When the O–As complex (O_i–As_Si) in alpha-quartz SiO2 (charge 0, C1 symmetry, atom: the defect's O, with 1 As and 3 O as neighbours) is calculated with DFT-r2SCAN, the largest principal self-force constant with all other atoms frozen is 29.2 eV/Å², the middle eigenvalue of the on-site force-constant matrix with all other atoms held fixed is 5.05 eV/Å² and the smallest eigenvalue of the on-site force-constant matrix with all other atoms held fixed is 1.89 eV/Å².
We ran HSE06 ΔSCF on an O atom (bonded to 1 Ga at 1.84 Å and 2 In at 2.12 to 2.17 Å; 5.5 Å from the defect's centre; 3.4 Å into the amorphous InGaZnO4 from the interface) at an O vacancy (charge 0; 6.5 Å into the amorphous InGaZnO4 from the interface) in a stack of a-HfO2/a-InGaZnO4 stack (remark: atoms' shifts narrowly missed their lab check; one small model of the interface) and found that its O 1s core-level shift with respect to the mean binding energy in the interior of a-InGaZnO4 without the defect is -0.03 eV.
We ran transition-state theory on rev-vdW-DF2//r²SCAN+rVV10 (no better than guessing on published processes) on the initial uptake of bis(cyclopentadienyl)ruthenium after the inhibitor butanal (100 Pa; a full layer wherever it stays) on bare Ru(0001) vs. methylated a-SiO2 as a SiOCH model (2.8 nm⁻² Si-CH3, 1.4 nm⁻² OH) (at 10 Pa precursor) (remark: this method missed its lab check on sticking probabilities; first steps on ideal surfaces, not a film's selectivity; one patch of a glass that a learned potential made; the slab may have a lower form; this approach missed its lab check on selectivity; uptake on Ru(0001) may be too high; uptake on SiOCH may be too low) and found that its orders of magnitude by which uptake on Ru(0001) is faster than on SiOCH at 150 °C is 4.3, its orders of magnitude by which uptake on Ru(0001) is faster than on SiOCH at 250 °C is 2.5 and its orders of magnitude by which uptake on Ru(0001) is faster than on SiOCH at 350 °C is 1.6.
We ran DFT-PBEsol on a random distribution of Pt on the Al sublattice of Al3Pt2 (No. 164) (10% of Al sites, equivalent to 6.0 per 100 total lattice sites) and found that its typical nearest-neighbor distance d(Pt–Pt) is 2.79 Å, its typical separation of Pt from its nearest Al neighbour is 2.49 Å and its typical nearest-neighbor distance d(Al–Al) is 2.89 Å.
We ran ωB97M-V//PBE0-D3(BJ) on the gas-phase reaction [AlMe2(SMe)]2 → 2 AlMe2(SMe) (remark: not checked against measurements) and found that its ΔH_298K of dissociation is 178.2 kJ mol⁻¹, its ΔG_rxn at 298 K and 1 bar is 107 kJ mol⁻¹, its ΔG_rxn at 500 K and 1 bar is 61 kJ mol⁻¹ and its ΔG_rxn at 700 K and 1 bar is 16 kJ mol⁻¹.
We ran PBE0-D3(BJ) on the gas-phase reaction GeMe3I → GeMe3 + I and found that its interatomic distance from germanium to the iodine atom of the leaving ligand in the reactant is 2.548 Å, its total Wiberg-Mayer bond order to the leaving ligand is 0.90, its relaxed force constant of the bond that breaks is 149 N/m, its Bader fragment charge of the leaving ligand before dissociation is -0.46 e and its bond snapping energy (electronic, unrelaxed fragments) is 344 kJ mol⁻¹.
When the gas-phase ion-pair formation e⁻ + BMeI2 → BMeI⁺ + I⁻ + e⁻ is calculated with CCSD(T)//ωB97X-D3(BJ) (remark: not checked against measurements), the thermodynamic energy threshold E_thr at 0 K is 7.02 eV.
We ran r²SCAN+rVV10//rev-vdW-DF2 on the reaction CH2C(O)CHCCHC* + O* → CHC(O)CHCCHC* + OH* on Ru(0001) (remark: the same calculation in rev-vdW-DF2 missed its lab check) and found that its transition-state energy relative to the separately adsorbed reactants is 2.05 eV.